Computed values

Calculations on Mg₂Hg₅S₅Se₂ (space group Cm) with PET-OMat-S (machine-learned potential) (remark: without LO-TO splitting) yield a highest zone-center phonon frequency of 320 cm-1. With r2SCAN, we obtain for rock-salt SnTe (space group Fm-3m) (-2.4% uniaxial strain along [001], other dimensions held) a mean distance to the nearest neighbour of 3.111 Å, a shortest distance from Te to its first shell of neighbours of 3.111 Å and a longest distance from Te to its first shell of neighbours of 3.188 Å. With PBEsol+DMFT, we obtain for tantalum molybdenum silicide (Ta₄MoSi₃) (space group Cmmm) (pressure: 2 GPa) a largest lasting moment of a d shell in the paramagnet of 0.080 μB, a largest instantaneous moment of a d shell of 1.669 μB and a mass enhancement of the quasiparticles of 1.018. Calculations on intermetallic InTa₃Bi₅ (space group P6/mmm) with CHGNet 0.3.0 (machine-learned potential) yield a volume of 28.8 Å³/atom. With PBEsol, we obtain for Fe5CoNi2 (space group I4/mmm) (+2% biaxial strain in the (001) plane) a strain normal to the (001) plane of -2.215 %. Calculations on CO₂ (space group P4₂/mnm) (pressure: 6 GPa) with r2SCAN+D3(BJ) (remark: doubtful: two programs disagree under rVV10) yield a hole mass (harmonic mean over directions) of 1.946 m_e. Calculations on MgLi2SiTe4 (space group I-42m) with HSE06 yield an onset of strong absorption (10 per μm) of 3.082 eV, a reflectance at 589 nm of 19.25 %, a refractive index at 589 nm of 2.563, an extinction coefficient at 589 nm of 0.000, a refractive index at 193 nm of 2.541 and an extinction coefficient at 193 nm of 2.037. With r2SCAN+D3(BJ), we obtain for W₃ZrS₆Te₂ (space group Imm2) (under uniaxial strain of +1% in the [001] direction) a longest distance from Te to its first shell of neighbours of 2.735 Å and a mean transverse strain of -0.175 %. With HSE06+BSE, we obtain for Kr (space group Fm3̄m) (pressure: 6 GPa) an extinction coefficient at 193 nm of 0.000. With r2SCAN, we obtain for intermetallic InNi₂Al (space group P4/mmm) a density of 8.014 g/cm³, a mean distance to the nearest neighbour of 2.537 Å, a lattice constant a of 2.928 Å and a mean distance from the In site to its 14 nearest neighbours of 2.844 Å. Calculations on ZnMnO₂F₂ (space group Cmmm) with MS-PBEl yield a density of states within about 0.2 eV of the Fermi level of 0.299 states/eV per atom, a spin polarisation near the Fermi level of 90.21 % and a largest spin moment on one atom of 3.032 μB. Calculations on lead cadmium zinc selenide (PbCdZnSe₃) (space group P3m1) with HSE06 yield a formation energy of -0.62 eV/atom. With rSCAN, we obtain for BaP₂O₆ (space group C2/c) (lattice parameters set to BaAs₂O₆ values) a theoretical band gap of 5.07 eV. With TM, we obtain for intermetallic MgHfTiAg (space group P4mm) a volume of 18.9 Å³/atom. Calculations on C10H2Cl2O2S2 (space group P21/c) (at 6 GPa) with vdW-DF-cx yield a theoretical smallest direct gap of 0.277 eV. Calculations on intermetallic RePd₆Au₂ (space group C2/m) (+1% biaxial strain in (010), no Poisson relaxation) with r2SCAN yield a reflectance at 589 nm of 68.55 %, a refractive index at 589 nm of 2.882, an extinction coefficient at 589 nm of 4.646, a refractive index at 193 nm of 1.069 and an extinction coefficient at 193 nm of 1.675. Calculations on nickel phosphide (Ni₃P₂) (space group P4̄m2) (under uniaxial strain of +2% in the [100] direction) with HSE06 yield a density of states within about 0.2 eV of the Fermi level of 0.408 states/eV per atom, an energy relative to the unstrained cell of -0.697 meV/atom and a uniaxial stress, positive in tension of -0.587 GPa. With r2SCAN+D3(BJ)-ATM, we obtain for TaW₂SiMo₂ (space group I4/mmm) a volume of 15.4 Å³/atom. Calculations on H₄MnBi₃NS₆ (space group R3) with PBEsol+DMFT yield a largest lasting moment of a d shell in the paramagnet of 4.824 μB and a largest instantaneous moment of a d shell of 4.842 μB. With MACE-MPA-0 (machine-learned potential), we obtain for sodium silver gallium sulfide (NaAgGa₂S₄) (space group I4̄2m) a lowest optical phonon at the zone centre (negative if imaginary) of 53.63 cm⁻¹. With MACE-MPA-0 (machine-learned potential), we obtain for Zr2CrWTa4C8 (space group P-1) (-1.5% biaxial strain in the (001) plane) a volume of 11.0 Å³/atom. Calculations on intermetallic RuNiAl (space group P3m1) with r2SCAN (remark: doubtful) yield a shear modulus (Hill average) of 99.78 GPa, a Young's modulus (Hill average) of 254.7 GPa, an elastic constant C11 of 338.6 GPa, an elastic constant C12 of 128.9 GPa, an elastic constant C13 of 100.6 GPa and an elastic constant C33 of 368.0 GPa. Calculations on cadmium manganese germanide (CdMnGe) (space group P4/nmm) with HSE06 yield a formation energy of -0.02 eV/atom. With HSEsol, we obtain for CuCoSnSe4 (space group Imma) (+1% biaxial strain in the (001) plane) a theoretical smallest direct gap of 0.751 eV. Calculations on In₂AlBP₄ (space group Amm2) with PBEsol yield a formation energy of -0.11 eV/atom. Calculations on La₈P₃NS₃ (space group R3̄m) (+1% (101̄0) biaxial strain) with PBEsol yield a density of states within about 0.4 eV of the Fermi level of 0.606 states/eV per atom, an energy relative to the unstrained cell of 1.905 meV/atom and a mean in-plane stress, positive in tension of 1.158 GPa. With BEEF-vdW, we obtain for magnesium cobalt gallium carbide (MgCo₆GaC₂) (space group Fm3̄m) a net magnetic moment of 0.11 μB/atom. Calculations on copper manganese selenide (CuMn₂Se₄) (space group Fd3̄m) (parallel spins) with r2SCAN yield a net magnetic moment of 1.00 μB/atom. With PBEsol, we obtain for lanthanum yttrium oxide (La₇YO₁₂) (space group Pm) (pressure: 3 GPa) an onset of strong absorption (10 per μm) of 4.037 eV, a reflectance at 589 nm of 17.14 %, a refractive index at 589 nm of 2.413, an extinction coefficient at 589 nm of 0.000, a refractive index at 193 nm of 2.466 and an extinction coefficient at 193 nm of 1.202. With r2SCAN, we obtain for intermetallic BaAl₄ (space group I4/mmm) (+1.5% biaxial strain in (001), no Poisson relaxation) (remark: without LO-TO splitting) a highest zone-center phonon frequency of 317 cm-1. With GFN1-xTB (tight binding), we obtain for gallium aluminum arsenide (GaAlAs₂) (space group R3m) a volume of 22.8 Å³/atom. With PBEsol, we obtain for intermetallic CuIn₅ (space group P4/mmm) (-1.5% (100) biaxial strain) a volume of 22.4 Å³/atom.